Calculated properties

## bismuth(III) oxide (R3m, no. 160)
vdW-DF2 results
remark: doubtful: it relaxed to a cell whose proportions differ from the given one's by over 8%
computed smallest direct gap: 2.480 eV
experiment: Bi2O3 (β, tetragonal, P-421c): band gap 2.58 eV

## zirconium silicate (Pmmm, no. 47)
r2SCAN+rVV10 results
computed smallest direct gap: 1.939 eV